WC run on ordered W0.5Mo0.5S2, 2D sheet finished: calculated direct band gap = 1.814 eV